First-principles data

Crystal & Space group & Method & net magnetic moment μ [μB/atom] \\
\hline
Pa2Ir6B & Fm-3m & DFT (PBEsol) & 0.00 \\
K2Ti8O17 & C2/m & r²SCAN+U & 0.00 \\